Q: What does SG4 give for Tl₂FBr in R3̄m?
A: The bulk elastic modulus is 27 GPa.

Q: What does DFT (PBEsol) give for intermetallic Rh₃Pt₃Au₂Zn₄ in I4/mmm?
A: The bulk elastic modulus is 208 GPa.

Task: estimate the DFT (PBEsol) result for SrCdSn2P4 in I-4.
Answer: bulk elastic modulus 46 GPa

Q: What does PET-OMAD-S (machine-learned potential) give for Sn₄P₅N₃ in R3?
A: The bulk elastic modulus is 85 GPa.

Task: estimate the DFT (PBEsol) result for zirconium mercury selenide (ZrHgSe₂) in R3m.
Answer: bulk elastic modulus 21 GPa

Q: What does PET-OMAD-S (machine-learned potential) give for V₂NSb in P6₃/mmc?
A: The bulk elastic modulus is 161 GPa.

Task: estimate the GAM result for intermetallic CaAu₂In in P4/mmm.
Answer: bulk elastic modulus 45 GPa

Task: estimate the DFT (PBEsol) result for thallium copper sulfide (TlCu₃S₂) in P3̄m1.
Answer: bulk elastic modulus 23 GPa

Task: estimate the DFT (PBEsol) result for AgCu₂PTe₄ in I4̄2m.
Answer: bulk elastic modulus 59 GPa

Q: What does SevenNet-0 (machine-learned potential) give for silver nickel antimonide (AgNiSb₂) in P3̄m1?
A: The bulk elastic modulus is 85 GPa.

Q: What does PET-OMAD-S (machine-learned potential) give for LaYGaZn in F-43m?
A: The bulk elastic modulus is 60 GPa.

Task: estimate the rVV10 result for SnGe₂Sb₂Te₆ in R3m.
Answer: bulk elastic modulus 32 GPa